RPBE ΔSCF on r2SCAN+rVV10 geometries run on pristine (001) facet of C54-type TiSi2, Br atom (bonded to Ti, and to Ti of the surface; Br-Ti 2.87 Å, Br-surface Ti 2.71 Å; one of 2 alike) of intact adsorbed TiBr4, θ = 0.64 nm⁻² (remark: its lab check passed, but had no case like this; the thin slab distorts; the surface is metastable, as it has a lower form; partly dissociated, with a bond stretched by over 18%) finished: core-level Br 3d5/2 binding energy (from the Fermi level, calibrated to one measured line) = 69.01 eV
rev-vdW-DF2 run on reaction Al(hfac)(CH3)* → Al(hfac)* + CH3* on Al/Cu-terminated η2-CuAl(001) (axes b < c < a), hfac: hexafluoroacetylacetonate (remark: this method missed its lab check) finished: activation barrier from the adsorbed reactant = 1.26 eV
HSE06 ΔSCF on r2SCAN+rVV10 geometries run on Si(100)-(2×1), with one OH and one H on each dimer, and every OH on the same side of the row, surface Si atom (bonded to O and 2 Si, and to Br of the adsorbate; 1.5 Å below the adsorbate-free surface's top heavy atom) beside reacted Br2 (split into 2 × Br (on Si)), coverage 0.85 per nm² (remark: its lab check passed, but had no case like this; the surface is metastable, as it has a lower form; other products may be lower) finished: core-level Si 2p3/2 binding energy (from the vacuum level of the adsorbate-free surface, calibrated to one measured line) = 105.42 eV, core-level Si 2p3/2 binding-energy shift (relative to the substrate's own line) = 1.74 eV
r2SCAN with semicore states run on amorphous InGaZnO_x (In/Ga/Zn molar ratio 5/1/6), Zn atom (bonded to 5 O at 1.89 to 2.35 Å), undefected host, quenched structure no. 7 (remark: such values missed their lab check; a learned potential made the glass) finished: quadrupole coupling C_Q of ⁶⁷Zn = -30.2 MHz
CCSD(T)//ωB97X-D3(BJ) run on gas-phase dissociative electron attachment e⁻ + SnEt4 → SnEt3 + C2H5⁻ (remark: not checked against measurements) finished: thermochemical threshold energy at 0 K = 3.04 eV
HSE06 hybrid DFT run on m-hafnium dioxide, Li-Sr pair (Li_i–Sr_Hf), charge 0, spin 1/2, about C1 symmetry, nucleus: Hf with 7 O at 2.02 to 2.70 Å and 1 Li at 2.57 Å, 2.7 Å from the atom with the most spin (remark: this charge is never the stable one) finished: net spin on the atom (in its Voronoi cell) = -0.013 electrons, net p spin on the atom (in its PAW sphere) = -0.001 electrons, net d spin on the atom (in its PAW sphere) = -0.012 electrons
DD-r2SCAN run on α-aluminium oxide, vacancy-Y pair (VO–YAl), spin state with total moment 0 μB for defect charge 0 and 1 μB for defect charge -1 (remark: such values missed their lab check) finished: vertical emission energy if radiative (electron capture at charge 0) = 0.81 eV, vertical photoionization energy (electron release from charge -1) = 3.47 eV, vertical emission energy if radiative (hole capture at charge -1) = 6.68 eV, vertical photoionization energy (hole release from charge 0) = 9.34 eV
r2SCAN+rVV10 run on perovskite CaTiO3 with 1 La for Ca and 1 Na for Ca in 8 formula units, lowest arrangement found, stress-free, space group Pm (remark: not checked against measurements) finished: share of O in the valence band edge = 0.95, share of Ti in the conduction band edge = 0.93, share of O in the conduction band edge = 0.05
r2SCAN meta-GGA run on low-density non-crystalline InGaZnO4 (mass density 5.24 g/cm³), Zn atom (bonded to 4 O; to 5 O without the defect; 2.73 Å from the defect) at interstitial H (charge +1; as a hydroxyl; nearest metals Ga at 2.4 Å, In at 2.6 Å, Zn at 2.7 Å, Ga at 2.9 Å and Zn at 3.4 Å) (remark: not checked against measurements; a learned potential made the glass; without the cell's charged background, about 0.2 eV higher per unit of positive charge; with the core hole its sign may differ) finished: initial-state Zn 1s binding-energy shift (relative to its element's mean in the defect-free film) = 0.36 eV, initial-state Zn 1s binding-energy shift (relative to the same atom without the defect) = 0.40 eV
rev-vdW-DF2 on r2SCAN+rVV10 geometries run on hydrogenated amorphous silicon carbide (SiC:H) with 42% H (modelled as Si40C44H60), reaction Si-H + CH3OH → Si-OCH3 + H2 of one molecule with one Si-H bond, at one 1.49 Å bond picked as typical, with the attacked Si bonded to 1 H and 3 C, and the leaving H to 1 Si (remark: not checked against measurements; the glass is a bond-switching model) finished: energy of the molecule beside the bond before it reacts (relative to the free gas and the empty glass) = 0.73 eV
LAK on r2SCAN geometries run on amorphous In-Zn oxide (In:Zn = 1:5), O atom (bonded to 1 In and 4 Zn at 2.04 to 2.44 Å), defect-free, quenched sample 3 (remark: such values missed their lab check; a learned potential made the glass) finished: quadrupole coupling C_Q of ¹⁷O = -3.81 MHz
DD-RSH-CAM run on ferroelectric lithium metaniobate, Fe incorporated on the Li sublattice (FeLi) (remark: this charge state isn't settled) finished: distance from the Fe atom to its nearest neighbour, O (charge -3) = 2.02 Å, displacement of the Fe atom from the lattice site (charge -3) = 0.06 Å
BEEF-vdW on rev-vdW-DF2 geometries run on bare Ni(111) surface, ordered monolayer of the carboxylic acid C5H10O2 (R-COOH → RCOO* + ½ H2, R = butyl), molecules packed at 3.85 per nm², 1 to a cell (remark: this kind of calculation missed its lab check; such changes were mostly too negative) finished: change in work function on coating = -1.20 eV
HSE06 on r2SCAN geometries run on amorphous InGaZnO_x (In/Ga/Zn molar ratio 1/3/2), O atom (bonded to 2 Ga and 1 Zn; 3.99 Å from the defect) at interstitial H (charge -1; as H on metal; nearest metals Zn at 1.6 Å, Ga at 1.9 Å, Ga at 2.7 Å, Zn at 2.7 Å and Zn at 3.6 Å) (remark: such values missed their lab check; a learned potential made the glass; usually not the lowest form at this charge) finished: quadrupole coupling C_Q of ¹⁷O = 5.88 MHz
harmonic transition-state theory on optB88-vdW//rev-vdW-DF2 run on the reaction MoCp2Cl2* + Al* → MoCp2Cl* + AlCl* on Mo(110) precovered with 14.3 Al per nm², 1.75 nm² cell (remark: the same calculation in rev-vdW-DF2 missed its lab check on clean surfaces' barriers; the barrier may be too high, as the path starts above the reactants' lowest state; a lower path, on which other bonds change too, may exist; may be too fast, as any rise to the separated fragments isn't counted) finished: log10 of the forward rate constant in s⁻¹ (200 °C, per site at unit coverages) = 3.0, log10 of the forward rate constant in s⁻¹ (300 °C, per site at unit coverages) = 4.3, log10 of the forward rate constant in s⁻¹ (400 °C, per site at unit coverages) = 5.2
r2SCAN meta-GGA run on germanium (Ge) [Fd-3m], ordered alloy with C on 1 of 16 Ge sites, modeled as electrically neutral Ge15C in a F-43m cell (remark: good to about 1 Å³) finished: volume change per C atom (from the pure host) = -23.8 Å³
RPBE//r2SCAN+rVV10 run on initially bare Rh(100), after adsorbing 13.9 F per nm², 1.15 nm² cell (remark: r2SCAN+rVV10 missed its lab check on level shifts) finished: work function = 7.12 eV, change in work function from the unmodified surface = 2.20 eV
HSE06-D3(BJ)//r2SCAN+rVV10 run on SiO2(101) surface (α-cristobalite) bearing 4.9 OH/nm² as single silanols, reaction O-SbCl2* + Sb(SiMe3)3 → O-SbCl(Sb(SiMe3)2)* + SiMe3Cl (ligand swap with a co-reactant; following O-H* + SbCl3 → O-SbCl2* + HCl; the grafted Sb is bonded to one O of the surface), 1.63 nm² surface cell (remark: not checked against measurements) finished: adsorption energy before reaction (negative if bound) = -1.32 eV, reaction energy (from the separated reactants to the separated products) = -1.15 eV, reaction energy (from the separated reactants to the adsorbed products, before desorption) = -1.94 eV, desorption energy of the gaseous product = 0.79 eV
r2SCAN ΔSCF on r2SCAN+rVV10 geometries run on clean cubic TaN(100) in a distorted geometry, C atom (bonded to 3 H and C; one of 4 alike) of intact adsorbed Zr(NEtMe)4, θ = 0.65 nm⁻² (remark: not checked against measurements; the thin slab distorts; the surface is metastable, as it has a lower form; the slab is probably too thin, so it may be 0.4 eV off) finished: initial-state part of the C 1s shift (relative to C bonded to 3 H and C in gaseous Zr(NEtMe)4, after adding the adsorbate-free surface's work function) = 0.93 eV
HSE06 hybrid DFT run on β-gallia [C2/m], vacancy-Ca pair (VO–CaGa), most stable geometry for each charge state (remark: not checked against measurements) finished: lowest principal value of the elastic dipole (positive if it expands the crystal) (charge +1, Fermi level at the valence band top) = 6.6 eV, middle principal value of the elastic dipole (positive if it expands the crystal) (charge +1, Fermi level at the valence band top) = 11.6 eV, highest principal value of the elastic dipole (positive if it expands the crystal) (charge +1, Fermi level at the valence band top) = 15.1 eV
r2SCAN meta-GGA run on O vacancy near the interface of SiO2 on Si3N4 (model 2), distance to interface 1 = 2.2 Å, in a-SiO2, Si coordination number 2 (remark: one site in one model; shallow levels aren't counted) finished: stable charge with the Fermi level at the VBM of amorphous Si3N4 = 0.00 e, stable charge with the Fermi level at the CBM of amorphous Si3N4 = -1 e
r2SCAN on HSE06 geometries run on hafnon (hafnium(IV) silicate), Sc incorporated on the Hf sublattice (ScHf), charge +1, spin 1, about C1 symmetry, nucleus: O with 1 Si at 1.71 Å, 1 Sc at 2.29 Å and 1 Hf at 2.40 Å, with the most spin (remark: a lower, rearranged state exists) finished: quadrupole coupling eQVzz/h of ¹⁷O = -8.31 MHz, net spin on the atom (in its Voronoi cell) = 0.571 electrons
r2SCAN-D4/SMD//B3LYP-D4 run on aqueous cleavage of the Si-O bond of Si(OSiH3)2(O⁻)-OSiH3 (a cluster model of SiO2 in an alkali) by F⁻, 3 additional explicit water molecules, 1 M etchant, associative mechanism (remark: this method missed its lab check; continuum solvation is poor at so high a charge) finished: Gibbs energy of the reactant complex relative to the separated reactants (25 °C) = 18.3 kJ/mol, Gibbs energy of the first transition state relative to the separated reactants (Si-F forms, 25 °C) = 59.7 kJ/mol, Gibbs energy of the intermediate relative to the separated reactants (adduct, 25 °C) = 43.1 kJ/mol, Gibbs energy of the product complex relative to the separated reactants (25 °C) = 32.6 kJ/mol
DFT (PBEsol) run on NH2/NH-terminated β-Si3N4(0001) (6.0 NH2 nm⁻², 6.0 NH nm⁻²), band of the rock of CH3 bonded to Si (mixed with the bend of NH bonded to two Si; the 3rd highest in wavenumber of 3 such; one mode per cell) at the reacting site after the step N-H* + SiMe3Cl → N-SiMe3* + HCl, cell area 1.5 nm² (remark: not checked against measurements; the product may have lower forms; less sure, as it couples to atoms that were held; rough, from few k-points) finished: infrared intensity (per cell, summed over both in-plane directions) = 1.6 km/mol